crystal  space group  system  theory  calculated band-gap energy [eV]
Sc2GaAlN4  C2/m  -  r2SCAN+SOC  1.56
K4BeP2(11-20)  R-3m  5.5-Å-thick slab  DFT-HSE06  1.03